According to MACE-MPA-0 (machine-learned potential), orthorhombic Sr2PdO3 (space group Immm) has a lowest optical phonon at the zone centre (negative if imaginary) of -80.86 cm⁻¹.
According to PBEsol, monoclinic In2GaYN4 (space group Pm) has a lowest optical phonon at the zone centre (negative if imaginary) of 83.01 cm⁻¹.
At the PBE level, B1 ScN (+3% equibiaxial strain in (001), other strain components zero) shows a lowest optical phonon at the zone centre (negative if imaginary) of 182.3 cm⁻¹.
According to PBEsol, trigonal Sr2SbCl (space group P3m1) (in the Ca2SbCl lattice) has a lowest optical phonon at the zone centre (negative if imaginary) of 91.26 cm⁻¹.
At the PBE+D3(BJ) level, orthorhombic As (under uniaxial strain of -1.5% in the [001] direction) shows a lowest optical phonon at the zone centre (negative if imaginary) of -28.45 cm⁻¹.
At the LDA level, an atomically thin sheet of GeS (uniaxial strain of -1.2% in the sheet plane, transverse to the shortest primitive vector) shows a lowest optical phonon at the zone centre (negative if imaginary) of 77.64 cm⁻¹.
According to MACE-MPA-0 (machine-learned potential), orthorhombic Sn2BiTaO6 (space group Amm2) has a lowest optical phonon at the zone centre (negative if imaginary) of 47.61 cm⁻¹.
According to PBE+D3(BJ), WMoS4 (space group Pm) has a lowest optical phonon at the zone centre (negative if imaginary) of 148.8 cm⁻¹, a mean electronic relative permittivity of 12.39 and a long-wavelength refractive index (mean over directions) of 3.521.
At the rigid-ion Morse (force field) level, monoclinic ZrSi2O6 (space group C2/c) shows a lowest optical phonon at the zone centre (negative if imaginary) of 139.3 cm⁻¹.
According to MEAM (force field), TiN (under uniaxial strain of -1% in the [001] direction) has a lowest optical phonon at the zone centre (negative if imaginary) of 534.6 cm⁻¹.
At the PBE level, trigonal InAl3N4 (space group P3m1) shows a lowest optical phonon at the zone centre (negative if imaginary) of 93.87 cm⁻¹ and a mean electronic relative permittivity of 5.388.
According to PBEsol, Ga-I ((100) in-plane biaxial strain of +3.6%) has a lowest optical phonon at the zone centre (negative if imaginary) of 71.95 cm⁻¹.
According to PBE, NbFeSb half-Heusler has a lowest optical phonon at the zone centre (negative if imaginary) of 202.0 cm⁻¹.
According to MACE-MPA-0 (machine-learned potential), Cr3Mn3Ge2 (space group P-6m2) has a lowest optical phonon at the zone centre (negative if imaginary) of -40.71 cm⁻¹.
According to PBEsol, trigonal GaAl5N3As3 (space group P3m1) has a lowest optical phonon at the zone centre (negative if imaginary) of 42.81 cm⁻¹.
According to r²SCAN, hexagonal ScAl3C3 (space group P6_3/mmc) ((0001) in-plane biaxial strain of +1.5%) has a lowest optical phonon at the zone centre (negative if imaginary) of -34.51 cm⁻¹.
According to PBEsol, Ti2CSn MAX phase ((0001) in-plane biaxial strain of +1.6%) has a lowest optical phonon at the zone centre (negative if imaginary) of 70.11 cm⁻¹.
At the PBE level, orthorhombic MgZnO2 (space group Pmc2_1) shows a lowest optical phonon at the zone centre (negative if imaginary) of 101.4 cm⁻¹, a mean electronic relative permittivity of 3.688 and a long-wavelength refractive index (mean over directions) of 1.920.
At the LDA level, tetragonal GeO (space group P4/nmm) (P = 1 GPa) shows a lowest optical phonon at the zone centre (negative if imaginary) of 133.3 cm⁻¹.
According to GFN1-xTB (tight binding), rhombohedral InGaPAs (space group R3m) ((0001) in-plane biaxial strain of +1%) has a lowest optical phonon at the zone centre (negative if imaginary) of 36.07 cm⁻¹.
At the PET-MAD-S 1.6 (machine-learned potential) level, rhombohedral HfZr3CN3 (space group R3m) shows a lowest optical phonon at the zone centre (negative if imaginary) of 95.06 cm⁻¹.
At the SevenNet-l3i5 (machine-learned potential) level, tetragonal Hg2SSe (space group P4/nmm) shows a lowest optical phonon at the zone centre (negative if imaginary) of 21.74 cm⁻¹.
At the MACE-MPA-0 (machine-learned potential) level, rhombohedral Sc2Ga2AlN5 (space group R-3m) shows a lowest optical phonon at the zone centre (negative if imaginary) of 76.02 cm⁻¹.
At the PBE+D3(BJ) level, hexagonal WSeTe (space group P6_3mc) shows a lowest optical phonon at the zone centre (negative if imaginary) of 27.53 cm⁻¹.